Computed values

Formula; Space group; Case; Functional; Near-Fermi-level density of states (DOS, window half-width ≈ 0.2 eV) [states/eV per atom]; E_strained − E_unstrained [meV/atom]; ⟨σ_∥⟩ (tension positive) [GPa]
Ag3Cu3Sn2; Pmm2; -1.5% biaxial strain in the (001) plane, other dimensions held; DFT-LDA; 0.263; 5.994; -4.219